crystal & method & remark & result \\
\hline
GaGeTe (0001) (R$\bar{3}$m)/BaSnO$_{3}$ (100) (Pm$\bar{3}$m) & r²SCAN+rVV10 with HSE06 band edges & - & valence band offset E$_{v}$(GaGeTe) − E$_{v}$(BaSnO$_{3}$) 1.79 eV; conduction band offset E$_{c}$(GaGeTe) − E$_{c}$(BaSnO$_{3}$) 0.00670 eV \\
BN (100) (F$\bar{4}$3m)/Zn$_{3}$P$_{2}$ (001) (P4$_{2}$/nmc) & r²SCAN+rVV10 with HSE06 band edges & - & valence band offset E$_{v}$(BN) − E$_{v}$(Zn$_{3}$P$_{2}$) -2.71 eV; conduction band offset E$_{c}$(BN) − E$_{c}$(Zn$_{3}$P$_{2}$) 1.91 eV \\
BiAlO$_{3}$ (11$\bar{2}$0) (R3c)/SiGe (110) (F$\bar{4}$3m) & r²SCAN+rVV10 with HSE06 band edges & - & valence band offset E$_{v}$(BiAlO$_{3}$) − E$_{v}$(SiGe) -3.35 eV; conduction band offset E$_{c}$(BiAlO$_{3}$) − E$_{c}$(SiGe) -0.677 eV \\
LaRhO$_{3}$ (100) (Pnma)/SnTe (110) (Fm$\bar{3}$m) & r²SCAN+rVV10 with HSE06 band edges & - & valence band offset E$_{v}$(LaRhO$_{3}$) − E$_{v}$(SnTe) -1.44 eV; conduction band offset E$_{c}$(LaRhO$_{3}$) − E$_{c}$(SnTe) 0.453 eV \\
Pm-3m Mg3NF3(100) on P4mm PbTiO3(210) & r²SCAN+rVV10 with HSE06 band edges & - & valence band offset E$_{v}$(Mg$_{3}$NF$_{3}$) − E$_{v}$(PbTiO$_{3}$) -0.312 eV; conduction band offset E$_{c}$(Mg$_{3}$NF$_{3}$) − E$_{c}$(PbTiO$_{3}$) 2.31 eV \\
La$_{2}$O$_{3}$ (01$\bar{1}$1) (P$\bar{3}$m1)/AgAlTe$_{2}$ (101) (I$\bar{4}$2d), lattice match 2 & r²SCAN+rVV10 with HSE06 band edges & - & valence band offset E$_{v}$(La$_{2}$O$_{3}$) − E$_{v}$(AgAlTe$_{2}$) -2.48 eV; conduction band offset E$_{c}$(La$_{2}$O$_{3}$) − E$_{c}$(AgAlTe$_{2}$) 0.836 eV \\
B$_{6}$As (10$\bar{1}$1) (R$\bar{3}$m)/CdZnTe$_{2}$ (112) (P$\bar{4}$m2) [zincblende (110)] & r²SCAN+rVV10 with HSE06 band edges & - & valence band offset E$_{v}$(B$_{6}$As) − E$_{v}$(CdZnTe$_{2}$) -0.621 eV; conduction band offset E$_{c}$(B$_{6}$As) − E$_{c}$(CdZnTe$_{2}$) 1.24 eV \\
GeSe (100) (Pnma)/ZrS$_{2}$ (0001) (P$\bar{3}$m1) & r²SCAN+rVV10 with HSE06 band edges & - & valence band offset E$_{v}$(GeSe) − E$_{v}$(ZrS$_{2}$) 1.13 eV; conduction band offset E$_{c}$(GeSe) − E$_{c}$(ZrS$_{2}$) 0.790 eV \\
PbTi$_{3}$O$_{7}$ (001) (P2$_{1}$/m)/WSe$_{2}$ (0001) (P6$_{3}$/mmc) & r²SCAN+rVV10 with HSE06 band edges & - & valence band offset E$_{v}$(PbTi$_{3}$O$_{7}$) − E$_{v}$(WSe$_{2}$) -1.93 eV; conduction band offset E$_{c}$(PbTi$_{3}$O$_{7}$) − E$_{c}$(WSe$_{2}$) -0.0619 eV \\
AlSb (110) (F$\bar{4}$3m)/Mg$_{2}$NF (001) (I4$_{1}$/amd) & r²SCAN+rVV10 with HSE06 band edges & - & valence band offset E$_{v}$(AlSb) − E$_{v}$(Mg$_{2}$NF) 1.72 eV; conduction band offset E$_{c}$(AlSb) − E$_{c}$(Mg$_{2}$NF) -0.401 eV \\
AgInSe$_{2}$ (110) (I$\bar{4}$2d)/K$_{2}$S (110) (Fm$\bar{3}$m) & r²SCAN+rVV10 with HSE06 band edges & - & valence band offset E$_{v}$(AgInSe$_{2}$) − E$_{v}$(K$_{2}$S) 0.751 eV; conduction band offset E$_{c}$(AgInSe$_{2}$) − E$_{c}$(K$_{2}$S) -1.72 eV \\
TiNiSn (110) (F$\bar{4}$3m)/GeS (001) (Pnma) & r²SCAN+rVV10 with HSE06 band edges & - & valence band offset E$_{v}$(TiNiSn) − E$_{v}$(GeS) 0.0691 eV; conduction band offset E$_{c}$(TiNiSn) − E$_{c}$(GeS) -1.02 eV \\
PbTiO$_{3}$ (100) (P4mm)/CaSnO$_{3}$ (010) (Pnma) & r²SCAN+rVV10 with HSE06 band edges & - & valence band offset E$_{v}$(PbTiO$_{3}$) − E$_{v}$(CaSnO$_{3}$) 1.46 eV; conduction band offset E$_{c}$(PbTiO$_{3}$) − E$_{c}$(CaSnO$_{3}$) 0.112 eV \\
Bi$_{2}$Te$_{3}$ (0001) (R$\bar{3}$m)/YOF (0001) (R$\bar{3}$m) & r²SCAN+rVV10 with HSE06 band edges & - & valence band offset E$_{v}$(Bi$_{2}$Te$_{3}$) − E$_{v}$(YOF) 2.10 eV; conduction band offset E$_{c}$(Bi$_{2}$Te$_{3}$) − E$_{c}$(YOF) -4.29 eV \\
AlGaAs$_{2}$ (100) (P$\bar{4}$m2) [zincblende (110)]/InSe (0001) (P6$_{3}$/mmc) & r²SCAN+rVV10 with HSE06 band edges & - & valence band offset E$_{v}$(AlGaAs$_{2}$) − E$_{v}$(InSe) 0.229 eV; conduction band offset E$_{c}$(AlGaAs$_{2}$) − E$_{c}$(InSe) 0.857 eV \\
P63/mmc BaAgSb(10-10) on R-3m RbTmS2(0001), fit 2 & r²SCAN+rVV10 with HSE06 band edges & 4f levels left out & valence band offset E$_{v}$(BaAgSb) − E$_{v}$(RbTmS$_{2}$) -0.0698 eV; conduction band offset E$_{c}$(BaAgSb) − E$_{c}$(RbTmS$_{2}$) -2.90 eV \\